Task: estimate the PBEsol result for Ni12InSi3 (space group P4/mmm).
Answer: bulk modulus 221 GPa

Task: estimate the r²SCAN result for Cu2CdSiSe2Te2 (space group Fmm2).
Answer: bulk modulus 59 GPa

Task: estimate the PBEsol result for Ag2Ni (space group P-3m1).
Answer: bulk modulus 144 GPa

Task: estimate the MACE-MPA-0 (machine-learned potential) result for Al2RuCu2 (space group I4/mmm).
Answer: bulk modulus 155 GPa